First-principles data

MACE-MPA-0 (machine-learned potential) predicts that Se5Ta2Te3W2 (space group P3m1) (remark: doubtful: it includes the strain energy of another functional's geometry) has a ΔH_f of -0.50 eV atom⁻¹.

PET-OMat-S (machine-learned potential) predicts that PbSeSnTe (space group P4/mmm) (uniaxial strain ε = -2% along [110]) has a V/N of 31.3 Å³ per atom.